Calculations on a random distribution of Si on the W sublattice of cubic wolfram (No. 229) (6.0 per 100 lattice sites) with r²SCAN on PBEsol geometries yield an approximate relative contribution of tungsten to the PDOS at EF of 99 % and an approximate relative contribution of silicon to the PDOS at EF of 1 %. Calculations on thermal ALD of Ru on Ru(0001) from Ru3(CO)12, then O3 (doses: 10 Pa for 2 s then 100 Pa for 10 s, with 5 s purges) with a mean-field microkinetic model on optB88-vdW//rev-vdW-DF2 (worse than guessing on published processes) (remark: this model missed its lab check; the model has no sink for the precursor's carbon, so any that stays limits growth; unlimited, CVD-like growth from an endless supply of gas, with solid C favoured) yield a net Ru loading per cycle at T = 300 °C of 250000 atoms/nm² and a net Ru loading per cycle at T = 400 °C of 140000 atoms/nm². With one-shot HSE06 on r²SCAN+rVV10 orbitals and geometries, we obtain for a free-standing (11-20) film of 6 cation layers cut from α (corundum, R-3c) Ga2O3 (indexed on a 5.0 × 5.0 × 13.4 Å cell, bare) (remark: not checked against measurements; the k-mesh can miss a band edge) a two-surface average ionization energy (IE) of 8.27 eV, a mean electron affinity of the two faces of 4.69 eV and a calculated band gap (counting any surface states) of 3.58 eV. With DFT-LDA, we obtain for the Ruddlesden-Popper phase Sr3Zr2O7 ((001) film at 0% biaxial strain, space group Cmc21, the ideal Ruddlesden-Popper cell's axes a ≤ b, single domain at 0 K and fixed strain) (remark: not checked against measurements) a large-signal out-of-plane permittivity over ±1 MV/cm of 18.2, a field-induced polarization perpendicular to the film at 1 MV/cm of 1.53 μC cm⁻² and an energy-storage density W at 1 MV/cm normal to the film of 0.76 J/cm³. Calculations on an In atom (with a share of the trapped electrons; neighbours O at 2.07, 2.28, 2.29 and 2.37 Å; nearest metal Zn at 2.73 Å; 2.83 Å from the defect) at interstitial H (charge -1; as a hydroxyl; nearest metals Zn at 2.4 Å, Ga at 2.4 Å, Ga at 2.5 Å, Ga at 2.6 Å and In at 2.7 Å) in a-InGaZnO4 at a low density of 5.53 g/cm³ with r²SCAN ΔSCF (remark: not checked against measurements; a learned potential made the glass; metals trap two of the electrons, and in HSE06 such forms are almost never as stable as charge +1; includes a lasting rearrangement of the glass; without the cell's charged background, about 0.2 eV higher per unit of positive charge) yield an indium 3d core-level binding energy minus its mean value in the film without defects of -0.46 eV. Calculations on gaseous Hf(OSi(NH2)3)(N(CH3)2)3 with ωB97X-D3(BJ) yield a total dipole moment of 2.75 D. With r²SCAN, we obtain for an O atom (bonded to 4 In; 3.48 Å from the defect) at interstitial H (charge -1; as a hydroxyl; nearest metals In at 2.9 Å, In at 2.9 Å, In at 2.9 Å, In at 3.0 Å and In at 3.0 Å) in amorphous In2O3 (remark: not checked against measurements; a learned potential made the glass; it may ionize in a larger cell; metals trap two of the electrons, and in HSE06 such forms are almost never as stable as charge +1; includes a lasting rearrangement of the glass; without the cell's charged background, about 0.2 eV higher per unit of positive charge; with the core hole its sign may differ) an initial-state O 1s core-level shift (CLS) from the mean O binding energy in the defect-free film of 0.37 eV and an initial-state oxygen 1s core-electron binding energy minus that of the same atom without the defect of 0.04 eV. Calculations on SrPtIn (Pnma) (r2SCAN structure, axes b < a < c) with GGA-PBEsol yield a ⟨vF⟩ of 5.59 ×10⁵ m/s. With HSE06 on r²SCAN geometries, we obtain for a Ga atom (bonded to 5 O at 1.87 to 1.98 Å) in In-Ga-Zn oxide (amorphous, 2:2:1 metal atomic ratio) (defect-free, quenched sample 8) (remark: such values missed their lab check; a learned potential made the glass) a gallium-71 quadrupolar coupling C_Q of 6.1 MHz. With TASK, we obtain for near-interface H interstitial in Si4O5N2/Si(001) (0.4 Å into the Si from interface 2, bonded to 1 Si at charge +1, bonded to 1 Si at charge -1) (remark: one site in one model; shallow levels aren't counted) a thermodynamically stable charge state with the Fermi level at the Si valence band maximum of 1 e and a thermodynamically stable charge state for EF at the Si CBM of -1 e. With rev-vdW-DF2, we obtain for an ordered monolayer of the phosphonic acid C6H6F9O3P (R-PO(OH)2 → RPO3H* + H*, R = 1H,1H,2H,2H-perfluorohexyl, H* on a surface anion) on clean α-Al2O3(0001) surface (2.04 molecules per nm², 2 per cell) (remark: this kind of calculation missed its lab check; such changes were mostly too negative; protons moved, so the layer isn't quite the equation's product; includes a rearrangement of the surface) a work function change upon coating (vacuum level shift, no band bending) of 0.30 eV. Calculations on a supported Rh_6 cluster on bare m-HfO2(-111) (lowest form found, unreacted with the surface) with r²SCAN+rVV10 (remark: this method missed its lab check; rests on an intact structure that is metastable against reacting with the surface) yield an island binding energy per atom with respect to well-separated adatoms (> 0 if bound) of 1.22 eV and a ΔE for detaching one adatom to infinite separation on the surface of 1.31 eV. Calculations on a lanthanum dopant on an yttrium site (La_Y) in monoclinic Al3N4Y (No. 8) (an ordered alloy) with r²SCAN yield an unpaired-electron count n_unp at a net charge of +1 of 1 and an unpaired-electron count n_unp at a net charge of 0 of 0.0. Calculations on Pca2₁ Hf0.5Zr0.5O2 with 12.5% Al on cation sites, compensated by vacancies on 3.12% of O sites (stress-free, one quasi-random Hf14Zr14Al4O62 cell) with r²SCAN+rVV10 (remark: not checked against measurements; the polar phase is strongly distorted; a more distorted form of the stress-free polar phase is lower) yield an a lattice parameter of 5.228 Å, a b-axis length of 4.997 Å and a c-axis length of 5.033 Å. Calculations on Lu2Pt (Pnma) (r2SCAN structure, axes b < a < c) with r²SCAN+SOC yield an areal ballistic conductance for transport normal to the (001) plane of 0.252 ×10¹⁵ S/m², an areal ballistic conductance for transport normal to the (100) plane of 0.205 ×10¹⁵ S/m², an areal ballistic conductance for transport normal to the (010) plane of 0.378 ×10¹⁵ S/m², an areal ballistic conductance for transport normal to the (110) plane of 0.337 ×10¹⁵ S/m², an areal ballistic conductance for transport normal to the (101) plane of 0.217 ×10¹⁵ S/m² and an areal ballistic conductance for transport normal to the (011) plane of 0.350 ×10¹⁵ S/m². With harmonic transition-state theory on RPBE//rev-vdW-DF2, we obtain for H loss from adsorbed SiH3Cl to give SiH2Cl* and H* on the Ni/Si termination of NiSi(111) in the presence of preadsorbed Si (2.6 atoms nm⁻²) (1.16 nm² cell) a log10 kb (s⁻¹ per site, unit coverages) at 300 °C of 2.1 and a log10 of the reaction probability per incident gas molecule at 300 °C of -9.4. With r²SCAN+rVV10, we obtain for NbCl5 adsorbate on the (101) surface of α-cristobalite SiO2 with a single silanol coverage of 4.9 per nm² (coverage 0.61 per nm², intact) a surface deformation energy of 0.25 eV, a distortion energy of the adsorbate, E_dist,ads of 0.36 eV, an interaction energy of the strained adsorbate and surface in the distortion/interaction analysis of -1.69 eV, a non-local van der Waals contribution to the adsorption energy of -0.42 eV, an adsorption-induced change in zero-point energy of 0.02 eV and a largest harmonic wavenumber of the adsorbed species of 424 cm^-1. Calculations on the SnS-type SnTe monolayer (at +1% biaxial strain, in a form with no polar shift, on the polar form's lattice) with GGA-PBEsol (remark: not checked against measurements; it has no polar well) yield a total energy with respect to the polar structure of 0.04 meV per 4-atom cell. With B3LYP-D4/C-PCM with no outer waters, we obtain for WF7⁻ (aq) (capped octahedral, singlet) a highest harmonic frequency of 681 cm^-1. With r²SCAN+rVV10, we obtain for the etch step (*Si)SiHCl2 + HF(g) + H2O(g) → *SiH + H2O(g) + SiHCl2F(g) (HF breaking the last Si-Si back bond, with H2O as the proton's relay) on Si(111), with one H on each top Si atom (1.15 nm² cell) a Si-F distance at the transition state (a bond that the reaction forms) of 1.70 Å, a O-H distance at the transition state (a bond that the reaction forms) of 0.99 Å, a Si-H distance at the transition state (a bond that the reaction forms) of 1.95 Å, a scissile F–H bond length in the transition structure of 1.88 Å, a scissile O–H bond length in the transition structure of 1.19 Å and a TS bond distance of the Si–Si bond cleaved in the reaction of 2.65 Å. With LDA + Landauer transport, we obtain for Co substituting for Al at the Σ3 (112)[1-10] symmetric tilt grain boundary in CsCl-type NiAl (1.24 solute atoms per nm²) (remark: the same calculation in r2SCAN missed its lab check on pure metals' clean boundaries; the functionals differ widely on the added resistance; what a magnetic solute adds depends strongly on the functional; may not be converged) a spin-resolved specific resistance (spin up) of 0.673 fΩ m² and a specific resistance of the spin-down channel of 0.953 fΩ m². With PBEsol+SOC + Landauer transport, we obtain for the interface between bcc tantalum (110) and fcc copper (111) (listed from the bottom up, matched at 10:14 surface cells, strained by up to 1.6%, each crystal's close-packed rows turned from the last one's by 9°) (remark: the same calculation in r2SCAN missed its lab check; an idealized interface) a specific resistance of 0.823 fΩ m², a ⟨R⟩ for electrons impinging from the bottom Ta lead of 63.4 %, a mean electron reflectivity seen from the upper Cu of 42.4 % and a Landauer conductance divided by cross-sectional area of 0.6424 ×10¹⁵ S/m². With r²SCAN, we obtain for Co on Al's site in Al3Ti (I4/mmm) (the 4d Al site, D022 structure) (remark: it's magnetic in only some functionals) a relaxation volume in a 256-site supercell of -4.4 Å^3, a shortest defect–Al distance of 2.66 Å, a Bader charge on the Co point-defect atom of -1.20 e and a Co defect site moment along the supercell's total magnetic moment of 1.57 μB. Calculations on the gas-phase dissociative ionization e⁻ + HfCp(OMe)2 → Hf(OMe)2⁺ + Cp + 2 e⁻ with ωB97M-V//ωB97X-D3(BJ) (remark: not checked against measurements) yield a 0 K thermochemical threshold energy of 10.41 eV.